[DFT (r2SCAN)] NbSiSe (P4/nmm, No. 129), 2D sheet, 2L (remark: doubtful): workfunction = 4.6 eV
[SG4] YbSi3 (I4/mmm), neutral Yb vacancy (12-fold site), 64-atom cell, Yb-rich (remark: doubtful: it includes the strain energy of another functional's geometry): formation energy = 3.2 eV
[rVV10] In2Po5 (C2/m): lowest zone-center optical phonon frequency (negative if imaginary) = 25.48 cm⁻¹
[DFT (r2SCAN)] In3Ga2Te5 (I4/mmm), (110) surface, 12.1 Å film: ⟨dNN⟩ = 2.953 Å, geometric slab thickness excluding atomic radii = 9.934 Å, shortest interatomic distance = 2.818 Å
[DFT (PBEsol)] ZrTi2PtSi4 (Pm): a = 4.943 Å, b = 3.710 Å, c = 6.698 Å
[r²SCAN+D3(BJ)] ZrSn4S10 (C2/m): cell volume per atom = 23 Å³/atom
[DFT-LDA] MgTiTa (P4/nmm, No. 129), Al substitutional on Mg, doped with 25% aluminum: DOS within ~0.4 eV of EF = 0.959 states/eV per atom
[DFT-LDA] ScAl2Si2 (P-3m1), (11-20) surface, 10.3 Å film: workfunction = 4.4 eV
[DFT (r2SCAN)] ZrRuIn (001) (Cmcm, No. 63), 11.0 Å slab: ⟨dNN⟩ = 2.650 Å, geometric slab thickness excluding atomic radii = 9.294 Å, shortest interatomic distance = 2.506 Å
[hybrid DFT (HSE06)] BaMgCu2 (10-10) (P6_3/mmc, No. 194), 7.8 Å slab: computed VBM–CBM gap = 0.0 eV
[DFT (r2SCAN)] SrZn2F6 (C2/m), neutral Zn vacancy, 36-atom cell (remark: doubtful): total magnetization of the cell = 2 Bohr magnetons
[r²SCAN-L] CdHg6SeTe6 (Imm2, No. 44) (remark: doubtful: it includes the strain energy of another functional's geometry): ΔEf = -0.2 eV per atom
[DFT (PBEsol)] Ag5Cu3 (R3m, No. 160): lowest zone-center optical phonon frequency (negative if imaginary) = 33.74 cm⁻¹
[r²SCAN+D3(BJ)] Sc6Cu5Zn (010) (Cmmm, No. 65), 6.8 Å slab: workfunction = 3.6 eV
[HSE12] Sc2Se (Pnma): computed VBM–CBM gap = 0.0 eV
[hybrid DFT (HSE06)] Fe2Pd8Ag (100) (C2/m, No. 12), 19.8 Å slab: net spin moment = 0.9 μ_B/atom
[DFT (PBEsol)] KCuH2 (C2/m), (110) surface, 12.5 Å film: geometric slab thickness excluding atomic radii = 12.18 Å, shortest interatomic distance = 1.535 Å
[DFT (r2SCAN)] TiNbGaC (P6_3mc, No. 186), neutral Ga self-interstitial, 32-atom simulation cell: maximum displacement of a host atom from its unrelaxed position = 0.863 Å
[DFT (PBEsol)] Cd4SnS4Se (11-20) (R3m, No. 160), 7.8 Å slab: surface energy σ = 0.5 J/m^2
[WC] Hf4C2SbAs (P-6m2), Ti substituting for Hf (site 1 of 2), 1 in 16 (remark: doubtful: it includes the strain energy of another functional's geometry): substitution energy = 0.3 eV
[HISS] CoPd (P-6m2) (remark: doubtful: the run may have ended in a false, metastable or unconverged electronic or spin state): DOS within ~0.4 eV of EF = 0.428 states/eV per atom, spin polarization near the Fermi level = -54.74 %, maximum local spin moment = 2.427 Bohr magnetons; vs lab value: CoPd (phase not stated): ordered moment 2 μB (for Co, neutron diffraction)
[optB88-vdW] GeSb2Te4 (R3m, No. 160), Co substitutional on Ge, 1-in-4 replacement (remark: doubtful: the moment doesn't fit the electron count, so bands are partly filled on this k-mesh): total magnetization of the cell = 2.534 Bohr magnetons, maximum local spin moment = 1.568 Bohr magnetons
[hybrid DFT (HSE06)] V2NAs (11-20) (P6_3/mmc, No. 194), 4.6 Å slab: workfunction = 4.6 eV
[SOGGA] MnCoZn2 (100) (I4/mmm, No. 139), 7.3 Å slab (remark: doubtful: it includes the strain energy of another functional's geometry): surface energy σ = 2.0 J/m^2
[TPSS] HfScAs (Pmm2): R at 589 nm = 46.15 %, refractive index n (λ = 589 nm) = 2.990, refractive index n (λ = 193 nm) = 1.737, Im(ñ) at 193 nm = 2.425
[MS-PBEl] PtAu (P4/nmm, No. 129), neutral Au-on-Pt antisite, 36-atom simulation cell: DOS within ~0.4 eV of EF = 0.822 states/eV per atom
[DFT (r2SCAN)] Ti6CrMn5 (Cmmm) (remark: doubtful): a = 4.309 Å, b = 12.92 Å, c = 6.096 Å, ρ = 6.008 g/cc, ⟨dNN⟩ = 2.607 Å, mean separation ⟨d⟩ between manganese and its 8 closest neighbors = 2.642 Å
[DFT (r2SCAN)] In4GaN5 (R3m), neutral N vacancy (site 1 of 5), 30-atom cell (remark: doubtful): total magnetization of the cell = 0.317 Bohr magnetons, maximum local spin moment = 0.022 Bohr magnetons
[DFT (r2SCAN)] Cd3Hg3SeTe5 (P1): a = 4.614 Å, b = 7.949 Å, c = 12.14 Å
[DFT (r2SCAN)] Pt3TaTeSe7, 2D sheet: a = 3.694 Å, b = 12.56 Å, geometric thickness (center to center of the outermost atoms) = 3.460 Å
[DFT (PBEsol)] SrCuZnGe2 (P4/nmm, No. 129) (remark: without LO-TO splitting): highest optical phonon frequency at Γ = 216 cm⁻¹
[DFT (PBEsol)] Hf2S (10-11) (P6_3/mmc, No. 194), 5.6 Å slab: surface energy σ = 2.0 J/m^2